First-principles data

compound; system; method; remark; result
CuAl2 (θ phase) (211) twin boundary with Cu on Al sites; Γ = 1/0.74 nm⁻² (antisite atoms); DFT-PBEsol; not checked against measurements; embrittling potency per antisite atom in the Rice-Wang model, in the sign convention negative = embrittler and positive = cohesion enhancer, for the most stable site on either fracture surface -0.03 eV
BH* → B* + H* on Mo(321); -; optB88-vdW//rev-vdW-DF2; not checked against measurements; ΔE of reaction with adsorbates at infinite separation -0.02 eV
dissociation of MoO2Br2* into MoOBr2* and O* on Si-terminated hexagonal MoSi2(10-11); -; rev-vdW-DF2; this method puts whole depositions too far uphill; ΔE of reaction with adsorbates at infinite separation -0.51 eV
Al0.67Sc0.33N (wurtzite), B content 16.7% of cation sites; (0001) film, +2% epitaxial strain, one Al24Sc16B8N48 SQS supercell, single-domain state; DFT-PBEsol; the same calculation in r2SCAN+rVV10 missed its lab check; substrate-clamped piezoelectric constant d33,f in the out-of-plane direction 20.86 pm/V
α-cristobalite SiO2(101) with 2.4 OSiMe3 and 2.4 OH per nm²; etch step (*O)Si(CH3)3 + SF4(g) → (*O)SiF(CH3)2 + CH3(SF3)(g) (SF4 replacing CH3), 1.63 nm² cell; ωB97M-V//r2SCAN+rVV10 with a CCSD(T) cluster correction; "r2SCAN+rVV10 missed its lab check on barriers; a lower path may exist"; "reaction barrier with respect to the adsorbed reactant 2.45 eV; TS energy relative to separated reactants 2.11 eV; transition-state energy relative to the adsorbed products 4.75 eV; overall barrier height with desorption, max(E_j − E_i) for state j after state i 2.45 eV"
surface-bound TaI5 on silicon-terminated TaSi2(10-12); -; RPBE//rev-vdW-DF2; "the same calculation in rev-vdW-DF2 missed its lab check; some starts fell apart, so it may be short-lived"; "adsorption energy, with more negative values meaning stronger binding -0.81 eV; energy of formation from Ta(s), HI(g) and H2(g) -3.96 eV"
non-crystalline In–Ga–Zn oxide with [In]:[Ga]:[Zn] = 2:1:2; "In atom (bonded to 6 O; to 5 O without the defect; 3.41 Å from the defect) at interstitial H (charge +1; as a hydroxyl; nearest metals Ga at 2.3 Å, Ga at 2.5 Å, Zn at 2.7 Å, Ga at 3.3 Å and In at 3.3 Å)"; HSE06 on r2SCAN geometries; "such values missed their lab check, which had only other elements; a learned potential made the glass; includes a lasting rearrangement of the glass"; QCC C_Q for In-115 -255 MHz
gaseous LaCl3(OMe2); name: trichloro(dimethyl ether)lanthanum; ωB97X-D3(BJ); -; "centre-to-ligand La–Cl distance 2.623 Å; La-O internuclear distance 2.472 Å; smallest chlorine–lanthanum–chlorine angle 118 deg; largest ∠Cl–La–Cl 123 deg; smallest chlorine–lanthanum–oxygen angle 87 deg; widest Cl–La–O angle 98 deg"